Simulation summary

C in Fd-3m, Al on C's site next to B on C's site, charge +1, nearly C3v symmetry, local vibrational mode: the highest of 2; r2SCAN; share of the mode's kinetic energy (on the defect's B): 0.28; share of the mode's kinetic energy (on a C 1.52 Å from the defect's B, the highest in share of 3 such): 0.26; share of the mode's kinetic energy (on a C 1.52 Å from the defect's B, the 2nd highest in share of 3 such): 0.13; share of the mode's kinetic energy (on a C 1.52 Å from the defect's B, the 3rd highest in share of 3 such): 0.04; angle of the motion from a ⟨110⟩ direction (for the defect's B): 18 degrees
cubic OsAl in Pm-3m, cubic, freestanding [100]-oriented nanowire, 1.47 nm in diameter,, modeled as a periodic Al19Os19 cell of 38 atoms; r2SCAN (remark: magnetic here, unlike the bulk, perhaps spuriously; functionals differ widely on its moments); density of states at the Fermi level: 0.687 states/(eV atom)
Ni(111) (clean surface), ordered monolayer of the carboxylic acid C12H25NO2 (R-COOH → RCOO* + ½ H2, R = 11-aminoundecyl), molecular coverage 5.5 nm⁻², 2 per periodic cell; optB88-vdW on rev-vdW-DF2 geometries (remark: not checked against measurements; noisy by about 0.05 eV); work function of the uncoated surface: 5.39 eV
AlN(10-10) with one NH2 on each top Al and one H on each top N, with adsorbed CF2, molecular adsorbate, areal density 1.08 nm⁻²; r²SCAN+rVV10 (remark: at best metastable, as a reacted form is lower in r2SCAN+rVV10); deformation energy of the surface: 0.77 eV; deformation energy of the adsorbate: 0.41 eV; interaction energy of the deformed adsorbate and surface: -2.38 eV; nonlocal dispersion term of the adsorption energy: -0.19 eV; zero-point energy change on adsorption: 0.08 eV; highest harmonic wavenumber of the adsorbate: 1037 cm-1
θ-Al2O3 in C2/m, Mg on Al's site next to a vacancy of O, in its lowest form at each charge; HSE06 (remark: not checked against measurements); change in formation energy at a hydrostatic volume change of -1.5% (charge -1, Fermi level at the valence band top): 46 meV; change in formation energy at a hydrostatic volume change of +1.5% (charge -1, Fermi level at the valence band top): -53 meV; change in formation energy at -2% biaxial strain in the (001) plane (charge -1, Fermi level at the valence band top): 41 meV; change in formation energy at +2% biaxial strain in the (001) plane (charge -1, Fermi level at the valence band top): -90 meV; change in formation energy at -1% strain under uniaxial stress along [100] (charge -1, Fermi level at the valence band top): 23 meV; change in formation energy at +1% strain under uniaxial stress along [100] (charge -1, Fermi level at the valence band top): -26 meV
monoclinic HfO2 in P21/c, In on Hf's site next to interstitial H, in its lowest form at each charge; r2SCAN (remark: not checked against measurements); lowest principal value of the elastic dipole (positive if it expands the crystal) (charge 0): 2.5 eV; middle principal value of the elastic dipole (positive if it expands the crystal) (charge 0): 5.3 eV; highest principal value of the elastic dipole (positive if it expands the crystal) (charge 0): 8.7 eV
complex of one indium vacancy and 2 hydrogen atoms near the a-HfO2/a-In2O3 interface, a-In2O3 side of interface 1, d = 0.8 Å; HSE06 (remark: one site in one model; not checked against measurements); binding energy (positive if bound) relative to 2 separate atoms of interstitial H 4.9 Å into the amorphous In2O3 (Fermi level at the CBM of amorphous In2O3): 0.43 eV
sublimation 1/2 In2(C8H15N2)2(Me)4(s) → InC10H21N2(g) (C8H15N2 has SMILES CC(C)(C)N=C1CCC[N-]1), molecular solid, P21/c, 4 f.u. per primitive cell, assumed isostructural with the aluminum analogue; r²SCAN+rVV10//rev-vdW-DF2 (remark: the same calculation in rev-vdW-DF2 missed its lab check on differences between like compounds; the real compound may be bridged, and far less volatile); static sublimation energy (no vibrations): 116.1 kJ/mol; sublimation enthalpy at 298 K (estimated as the static energy minus 2RT): 111.2 kJ/mol